Calculated properties

CoLi$_{2}$NaH$_{6}$ in P$\bar{3}$m1, #164 was studied in r2SCAN meta-GGA, where its quadrupole coupling size (Li) equals 0.187 MHz, its highest NQR line (Li) equals 0.094 MHz, its field gradient Vzz (Co) equals 2.90 ×10²¹ V/m², its field gradient's asymmetry (Co) equals 0.00, its quadrupole coupling size (Co) equals 29.5 MHz and its highest NQR line (Co) equals 6.31 MHz.
Within r2SCAN+rVV10, SnKRbSe$_{2}$S in P$\bar{1}$, #2 is found to have a quadrupole coupling size (S) of 21.6 MHz and a highest NQR line (S) of 11.2 MHz.
Within r2SCAN meta-GGA, Fe$_{9}$NbSc$_{2}$ in R$\bar{3}$m, #166 is found to have a quadrupole coupling size (Nb) of 62.8 MHz and a highest NQR line (Nb) of 10.5 MHz.
BiSr$_{2}$BaLi$_{3}$Sb$_{2}$ in Amm2, #38 was studied in r2SCAN+rVV10, where its quadrupole coupling size (Sr) equals 40.1 MHz, its highest NQR line (Sr) equals 6.68 MHz, its field gradient Vzz (Bi) equals -3.66 ×10²¹ V/m², its field gradient's asymmetry (Bi) equals 0.78, its quadrupole coupling size (Bi) equals 37.4 MHz and its highest NQR line (Bi) equals 5.91 MHz.
MnCuSbO$_{6}$ in P4$_{2}$nm, #102 was studied in r2SCAN+U, where its quadrupole coupling size (Mn) equals 8.71 MHz, its highest NQR line (Mn) equals 2.41 MHz, its field gradient Vzz (Sb) equals -5.76 ×10²¹ V/m², its field gradient's asymmetry (Sb) equals 0.18, its quadrupole coupling size (Sb) equals 75.6 MHz and its highest NQR line (Sb) equals 22.5 MHz.
SrCrP$_{2}$O$_{8}$ in P$\bar{1}$, #2 was studied in r2SCAN+U, where its quadrupole coupling size (Cr) equals 25.1 MHz and its highest NQR line (Cr) equals 12.9 MHz.
Within r2SCAN meta-GGA, SnMg$_{2}$La in P4/mmm, #123 is found to have a quadrupole coupling size (Mg) of 4.12 MHz, a highest NQR line (Mg) of 1.16 MHz, a field gradient Vzz (Sn) of 19.3 ×10²¹ V/m² and a field gradient's asymmetry (Sn) of 0.00.
Fe$_{9}$Nb$_{2}$Hf in R$\bar{3}$m, #166 was studied in r2SCAN meta-GGA, where its quadrupole coupling size (Nb) equals 16.4 MHz and its highest NQR line (Nb) equals 2.73 MHz.
AlCoSc in Pnma, #62 was studied in r2SCAN meta-GGA, where its quadrupole coupling size (Co) equals 22.2 MHz, its highest NQR line (Co) equals 4.59 MHz, its field gradient Vzz (Al) equals 2.37 ×10²¹ V/m², its field gradient's asymmetry (Al) equals 0.21, its quadrupole coupling size (Al) equals 8.42 MHz and its highest NQR line (Al) equals 2.50 MHz.
Within r2SCAN meta-GGA, Li3SrOsN3 in R-3 is found to have a quadrupole coupling size (Sr) of 51.3 MHz, a highest NQR line (Sr) of 8.55 MHz, a field gradient Vzz (N) of -2.95 ×10²¹ V/m², a field gradient's asymmetry (N) of 0.51, a quadrupole coupling size (N) of 1.46 MHz and a highest NQR line (N) of 1.28 MHz.
Within r2SCAN meta-GGA, MoK$_{2}$H$_{7}$ in C2/c, #15 is found to have a quadrupole coupling size (Mo) of 7.31 MHz and a highest NQR line (Mo) of 2.18 MHz.
Within r2SCAN+rVV10, C$_{7}$H$_{6}$ClFN$_{2}$S in P$\bar{1}$, #2 is found to have a quadrupole coupling size (Cl) of 71.6 MHz, a highest NQR line (Cl) of 35.8 MHz, a field gradient Vzz (F) of 27.8 ×10²¹ V/m² and a field gradient's asymmetry (F) of 0.16.